crystal, symmetry, functional, remark, E − E(P4/ncc) [meV atom⁻¹]
h-tungstic oxide, "P6/mmm, hexagonal", CHGNet 0.3.0 (machine-learned potential), doubtful, 6.59
cubic tungsten triselenide, "Pm-3m, cubic", r2SCAN, doubtful: it includes the strain energy of another functional's geometry, 359.4